Computed values

| Formula | Space group | System | Method | E_f [eV atom⁻¹] | experiment |
|---|---|---|---|---|---|
| Mn₄GaSe₄S₄ | F-43m, #216 | - | r2SCAN+rVV10 | -0.77 | - |
| LiMgRhSn | F-43m | - | r2SCAN | -0.55 | - |
| Pt₂Ge | I4/mmm, #139 | - | r2SCAN | -0.43 | - |
| MnSc₂Mo₂O₁₂ | Pbcn, #60 | - | r2SCAN | -2.44 | - |
| Th₄TiN₅ | Pmmn, #59 | - | r2SCAN | -1.70 | - |
| La₃GaO₆ | R-3, #148 | no spin | r2SCAN+rVV10 | -3.26 | - |
| LiLaH₂O | Pnma, #62 | - | r2SCAN | -1.58 | - |
| Ta₂FeOsAl₂ | C2/m, #12 | - | r2SCAN | -0.40 | - |
| LiCu₁₅Zn₈Sn₈OTe₇Se₂₄ | P1, #1 | - | HSEsol | -0.51 | - |
| TaS2 | P-6c2 | - | r2SCAN+rVV10 | -1.20 | TaS2 (phase not stated): formation enthalpy = -84.6 kcal/mol (298 K) |
| SrLa₂Ga₂ZrN₆ | Cc, #9 | - | r2SCAN+rVV10 | -1.24 | - |
| InGaTeSe | P6₃mc, #186 | - | r2SCAN+rVV10 | -0.53 | - |
| Ba₂WO₅ | Pnma, #62 | - | HSE06 | -2.73 | - |
| Th₂SiTe₂ | P-3m1, #164 | - | r2SCAN+D4 | -1.06 | - |
| MoAlGe | Fdd2, #43 | - | r2SCAN | -0.26 | - |
| C15 LaNi₂ | Fd-3m, #227 | - | r2SCAN | -0.25 | LaNi2 (phase not stated): formation enthalpy = -0.207 eV/atom |